Computed values

| Formula | Space group | Functional | Result |
|---|---|---|---|
| YRhBC | P4/nmm | r2SCAN | magnitude of C_Q(B) 1.86 MHz; position of the highest-frequency peak in the boron NQR spectrum 0.929 MHz; main component V_zz of the EFG tensor at C -2.71 ×10²¹ V/m²; η of the EFG at C 0.00 |
| Rb3CaAs2O6 | P-3m1 | r2SCAN | magnitude of C_Q(As) 108 MHz; position of the highest-frequency peak in the arsenic NQR spectrum 53.8 MHz; main component V_zz of the EFG tensor at O 10.7 ×10²¹ V/m²; η of the EFG at O 0.19; magnitude of C_Q(O) 6.60 MHz; position of the highest-frequency peak in the oxygen NQR spectrum 1.97 MHz |
| NiPd5Al2 | Pbam | r2SCAN | magnitude of C_Q(Al) 2.34 MHz; position of the highest-frequency peak in the aluminum NQR spectrum 0.698 MHz |
| LuCrB4 | Pbam | r2SCAN | magnitude of C_Q(Cr) 7.78 MHz; position of the highest-frequency peak in the chromium NQR spectrum 4.24 MHz |
| Mn2VBr6 | C2/m | r2SCAN+U+rVV10 | magnitude of C_Q(V) 0.380 MHz; position of the highest-frequency peak in the vanadium NQR spectrum 0.081 MHz |
| HfNbBi | C2/m | r2SCAN | magnitude of C_Q(Nb) 48.1 MHz; position of the highest-frequency peak in the niobium NQR spectrum 7.54 MHz; main component V_zz of the EFG tensor at Bi -32.0 ×10²¹ V/m²; η of the EFG at Bi 0.49; magnitude of C_Q(Bi) 326 MHz; position of the highest-frequency peak in the bismuth NQR spectrum 53.3 MHz |
| YAgMgF6 | P4_2nm | r2SCAN | magnitude of C_Q(Mg) 1.85 MHz; position of the highest-frequency peak in the magnesium NQR spectrum 0.512 MHz |
| Li2SrSnBr6 | C2/c | r2SCAN+rVV10 | magnitude of C_Q(Sr) 12.2 MHz; position of the highest-frequency peak in the strontium NQR spectrum 1.99 MHz; main component V_zz of the EFG tensor at Sn 1.91 ×10²¹ V/m²; η of the EFG at Sn 0.78 |
| BaZn2Sn2O7 | I4/mmm | r2SCAN | magnitude of C_Q(Zn) 6.13 MHz; position of the highest-frequency peak in the zinc NQR spectrum 1.84 MHz; main component V_zz of the EFG tensor at Sn -4.28 ×10²¹ V/m²; η of the EFG at Sn 0.00 |
| BaCa(SeO4)2 | R-3 | r2SCAN | magnitude of C_Q(Ca) 0.827 MHz; position of the highest-frequency peak in the calcium NQR spectrum 0.177 MHz; main component V_zz of the EFG tensor at Se -0.88 ×10²¹ V/m²; η of the EFG at Se 0.00 |
| CsPbAsCl6 | P312 | r2SCAN+rVV10 | magnitude of C_Q(Cl) 22.9 MHz; position of the highest-frequency peak in the chlorine NQR spectrum 12.2 MHz |
| MgNbB4 | Immm | r2SCAN | magnitude of C_Q(Nb) 25.9 MHz; position of the highest-frequency peak in the niobium NQR spectrum 4.29 MHz; main component V_zz of the EFG tensor at B 0.85 ×10²¹ V/m²; η of the EFG at B 0.34; magnitude of C_Q(B) 0.832 MHz; position of the highest-frequency peak in the boron NQR spectrum 0.424 MHz |
| NiCoP4O12 (cobalt nickel cyclotetraphosphate) | C2/c | r2SCAN+U | magnitude of C_Q(Co) 90.4 MHz; position of the highest-frequency peak in the cobalt NQR spectrum 19.1 MHz |
| NaMn2GaSe4 | Pmn21 | r2SCAN+rVV10 | magnitude of C_Q(Mn) 12.7 MHz; position of the highest-frequency peak in the manganese NQR spectrum 3.63 MHz; main component V_zz of the EFG tensor at Ga 0.42 ×10²¹ V/m²; η of the EFG at Ga 0.85; magnitude of C_Q(Ga) 1.74 MHz; position of the highest-frequency peak in the gallium NQR spectrum 0.970 MHz |
| ScPdPt | P6_3/mmc | r2SCAN | magnitude of C_Q(Pd) 87.7 MHz; position of the highest-frequency peak in the palladium NQR spectrum 26.3 MHz |
| K2MgH4 | I4/mmm | r2SCAN | magnitude of C_Q(Mg) 2.83 MHz; position of the highest-frequency peak in the magnesium NQR spectrum 0.848 MHz |
| Y3AgAl3Si2 | P-62m | r2SCAN | magnitude of C_Q(Al) 2.67 MHz; position of the highest-frequency peak in the aluminum NQR spectrum 0.734 MHz; main component V_zz of the EFG tensor at Si -3.58 ×10²¹ V/m²; η of the EFG at Si 0.00 |
| Ba2Mg3AlGe4 | P-4m2 | r2SCAN | magnitude of C_Q(Al) 0.467 MHz; position of the highest-frequency peak in the aluminum NQR spectrum 0.140 MHz |
| Ba2Pd2Sb | C2/c | r2SCAN+rVV10 | magnitude of C_Q(Pd) 257 MHz; position of the highest-frequency peak in the palladium NQR spectrum 75.7 MHz; main component V_zz of the EFG tensor at Sb 13.8 ×10²¹ V/m²; η of the EFG at Sb 0.43; magnitude of C_Q(Sb) 181 MHz; position of the highest-frequency peak in the antimony NQR spectrum 52.6 MHz |
| RbNa2AgO2 | Pnnm | r2SCAN | magnitude of C_Q(O) 5.26 MHz; position of the highest-frequency peak in the oxygen NQR spectrum 1.57 MHz |
| ZnPdO3 | R-3 | r2SCAN | magnitude of C_Q(O) 7.20 MHz; position of the highest-frequency peak in the oxygen NQR spectrum 2.14 MHz |
| CsK3ZnSb2 | P6_3/mmc | r2SCAN+rVV10 | magnitude of C_Q(Zn) 44.7 MHz; position of the highest-frequency peak in the zinc NQR spectrum 13.4 MHz; main component V_zz of the EFG tensor at Sb 10.7 ×10²¹ V/m²; η of the EFG at Sb 0.00; magnitude of C_Q(Sb) 140 MHz; position of the highest-frequency peak in the antimony NQR spectrum 42.1 MHz |
| Sr2Ag4In3Al | P-4m2 | r2SCAN | magnitude of C_Q(Al) 3.79 MHz; position of the highest-frequency peak in the aluminum NQR spectrum 1.14 MHz |
| HfZr2Ru5Si2 | P4/mbm | r2SCAN | magnitude of C_Q(Zr) 15.1 MHz; position of the highest-frequency peak in the zirconium NQR spectrum 4.53 MHz; main component V_zz of the EFG tensor at Si -0.73 ×10²¹ V/m²; η of the EFG at Si 0.74 |